Computed values

r²SCAN gives PbNb(PO4)2 in C2/m, #12 a mh* (∥ b) of 6.3 m_e and a mh at 2° to [001] of 34 m_e.

HSE gives CoGa2S4 in I-42m, #121 a calculated minimum direct energy gap of 3.20 eV.